At the LC-ωPBE-D3(BJ)/SMD//B3LYP-D4 level, the aqueous-phase peracetic acid oxidation of the Si-Ge bond in a Si(OH)F2-GeH3 cluster representing SiGe (3 further explicit waters, etchant at 1 mol/L, multistep oxidation) (remark: this method missed its lab check; ωB97M-V's barriers for Ge and SiGe are far above those from measured etch rates) shows an effective activation Gibbs energy at 25 °C (maximum rise above the lowest preceding minimum, reactants included) of 81.9 kJ mol⁻¹ and a lg(k/s⁻¹) per bond from Eyring theory at 25 °C and c(etchant) = 1 mol/L of -1.5.
At the HSE06 on r²SCAN geometries level, a Ga atom (bonded to 4 O; 3.79 Å from the defect) at interstitial H (charge -1; as H on metal; nearest metals Ga at 1.5 Å, Ga at 2.4 Å, Ga at 2.6 Å, Ga at 3.0 Å and Ga at 3.1 Å) in amorphous oxide of Ga and Zn in the atomic ratio 5:1 (remark: such values missed their lab check; a learned potential made the glass; usually not the lowest form at this charge) shows a quadrupole interaction constant C_Q of the ⁷¹Ga nucleus of 26.7 MHz.
According to r²SCAN+rVV10, an isolated W adatom on Cu(111) whose top layer contains Bi at a fraction of 1/4 (remark: not checked against measurements; the adatom is metastable, as it's lower once it enters or rearranges the surface; functionals disagree on its spin; the added element's arrangement is assumed) has a minimum activation energy for surface diffusion by hopping of 0.634 eV and a surface exchange barrier of 0.726 eV.
According to HSE06, a N_i center in C-type scandium oxide (remark: a lower state may be missing; the guest may have taken a host atom's site; the host's gap may be too narrow; this method missed its lab check) has a trap level E_t − E_v (-/3-) of 3.54 eV and a trap depth E_c − E_t (-/3-) of 2.17 eV.